Calculated properties

Calculations on Mn3FeV2F12 [P-1] with r2SCAN+U yield a bulk modulus of 91 GPa.
With r2SCAN meta-GGA, we obtain for K2HgSn [Cmcm] a formation energy of -0.33 eV/atom.
With HSE06 hybrid DFT, we obtain for Cu2CdSiS4 [I-42m] a computed band gap of 2.35 eV. Experiment gives Cu2CdSiS4 (orthorhombic, Pmn21) a band gap of 2.45 eV.
With r2SCAN+U, we obtain for the (121) face of YMoO3 [Pnma] an ionization potential of 4.38 eV.
With r2SCAN+rVV10, we obtain for the (001) face of CuNb2Br2F12 [P-1] an ionization potential of 7.65 eV.
Calculations on Ti7Si3 [Fmmm] with r2SCAN meta-GGA yield a largest atomic moment of 0.80 μB, a magnetisation of 0.02 T and a size of the spin polarisation at Fermi level of 5 %.
Calculations on VN [P-62m] with r2SCAN meta-GGA yield a magnetic moment of 0.00 μB/atom.
Calculations on GeV2Se5 [R-3m] with r2SCAN+rVV10 (remark: the magnetic order is undecided) yield a largest atomic moment of 1.84 μB, a magnetisation of 0.27 T, a size of the spin polarisation at Fermi level of 76 % and a lead of parallel spins over the best other order of 0.0 meV per magnetic atom.